Calculated properties

We ran DFT-r2SCAN on WC (P-6m2) (WC-type structure, in shear on (11-20) along [0001], other stresses relaxed) and found that its smallest tungsten–carbon separation at maximum stress between atoms that were neighbours at zero strain is 2.07 Å and its maximum W–C bond length at peak stress (bonds as defined in the unstrained crystal) is 2.46 Å.